Computed values

Calculations on a vacancy of In next to interstitial H in InGaZnO4 (P2/m) (with its cations ordered, in its lowest form at each charge) with DFT-HSE06 (remark: not checked against measurements) yield a charge-state transition level (2-/1-) referenced to the VBM of 1.27 eV, a pressure derivative of the (-1/-2) level position above the valence-band maximum of -7 meV/GPa and a shift per unit pressure of the (-1/-2) trap depth measured from the conduction band edge, EC − ET of 30 meV/GPa.